{"formula": "HfTa3Cr4", "sg": "P4/mmm", "xc": "PET-OMat-S (machine-learned potential)", "Hill shear modulus [GPa]": 55.62, "Hill Young's modulus EH [GPa]": 151.2, "elastic constant C11 [GPa]": 250.2, "elastic constant C12 [GPa]": 159.6, "elastic constant C13 [GPa]": 129.0, "elastic constant C33 [GPa]": 277.1}
{"formula": "AuFe8", "sg": "Immm", "case": "collinear AFM, moments changing sign from one (001) plane to the next", "xc": "DFT-LDA", "remark": "doubtful: the cells may differ in a second way, such as a distortion that only some of them made, so their differences needn't come from the stated change", "DOS near EF (about ±0.4 eV) [states/eV per atom]": 1.319, "maximum spin magnetic moment on a single atom [μB]": 1.607}
{"formula": "Sn2AuNi9", "sg": "P4/mmm", "xc": "DFT (PBEsol)", "net magnetic moment μ [μ_B/atom]": 0.13}
{"formula": "AgAl3P2Se2", "sg": "P-4m2", "case": "on the lattice of AgAl3As2Se2", "xc": "WC", "electron effective mass m* [mₑ]": 0.15}
{"formula": "InFe2Zr2", "sg": "P4/mbm", "xc": "DFT (PBEsol)", "net magnetic moment μ [μ_B/atom]": 0.51}
{"formula": "AuCuSr4Sb2", "sg": "P4/mmm", "xc": "optB88-vdW", "lowest Γ-point phonon frequency excluding acoustic modes (imaginary reported as negative) [cm-1]": 48.75}
{"formula": "W2TaS2Se4", "sg": "P3m1", "case": "2 GPa", "xc": "rVV10", "DOS near EF (about ±0.2 eV) [states/eV per atom]": 0.340}
{"formula": "Al4CdP4Te", "sg": "R3m", "xc": "hybrid DFT (HSE06)", "calculated smallest direct gap [eV]": 1.638}
{"formula": "Ca2Ag2AlSn3", "sg": "Cm", "case": "at 0.5 GPa", "xc": "SevenNet-l3i5 (machine-learned potential)", "volume per atom [Å³ per atom]": 24.1}
{"formula": "NiCo3Si8", "sg": "Cmmm", "case": "-0.8% biaxial strain in the (001) plane", "xc": "GFN1-xTB (tight binding)", "volume per atom [Å³ per atom]": 13.8}
{"formula": "VTiHfS6", "sg": "P3m1", "xc": "r²SCAN+D3(BJ)", "maximum spin magnetic moment on a single atom [μB]": 1.264}
{"formula": "Sn3AlNb2", "sg": "Fdd2", "xc": "HISS+SOC", "calculated bandgap [eV]": 0.00}